InGaZnO4 quenched into the amorphous state at 270 K ps⁻¹, Zn atom (bonded to 4 O; 3.07 Å from the defect) at interstitial H (charge +1; as a hydroxyl; nearest metals Zn at 2.3 Å, In at 2.5 Å, Zn at 2.8 Å, In at 2.9 Å and Zn at 3.1 Å) by HSE06 on r2SCAN geometries (remark: such values missed their lab check; a learned potential made the glass) → nuclear quadrupole coupling constant C_Q of ⁶⁷Zn -21.2 MHz